Calculations on the (101) face of Ni4CaSi2 (space group I4/mcm) (12.7-Å-thick slab) with r2SCAN yield a N(E) within ~0.2 eV of E_F of 0.550 states/eV per atom.
Calculations on a Sb_Ta center (next to 13 Ta and 1 Te) in a sheet of Ta5Te2 (1 in every 20 substituted) with r2SCAN (remark: doubtful) yield a WF of 4.1 eV.
Calculations on a Ga_Cd center (site 1 of 3) in In2Cd3GeO8 (space group P1) (1 in every 6 substituted) with BLYP (remark: doubtful: it includes the strain energy of another functional's geometry) yield an energy of substitution of -1.8 eV.
Calculations on the (110) face of Nb2Ta4C5 (space group C2/m) (4.5-Å-thick slab) with PET-OMat-S (machine-learned potential) yield an E_surf of 2.6 J m-2.